Simulation summary

Calculations on the Cs2TeCl6(100)/SnO2(110) interface with r2SCAN+rVV10 with HSE06 band edges yield a valence band offset of Cs2TeCl6 with respect to SnO2 of 1.68 eV and a conduction band offset of Cs2TeCl6 with respect to SnO2 of 2.02 eV.
With r2SCAN+rVV10 with HSE06 band edges, we obtain for the PtTe2/BiI3 vdW heterojunction (remark: unreliable, as it has next to no gap) a conduction band offset of PtTe2 with respect to BiI3 of 0.725 eV.